DFT results

r2SCAN meta-GGA predicts that ScCoSb [F-43m] has a theoretical band gap Eg of 0.0 eV.